Q: What does PBEsol give for randomly distributed substitutional Mo on Si sites in MoSi2 in I4/mmm, tetragonal (5.8 per 100 lattice sites, or 9% of the Si sites, begun with parallel moments) (remark: relaxed without spin)?
A: The typical nearest-neighbor distance d(Mo–Mo) is 2.75 Å, the typical distance d(Mo–Si) to the closest Si atom is 2.57 Å and the typical nearest-neighbor distance d(Si–Si) is 2.60 Å.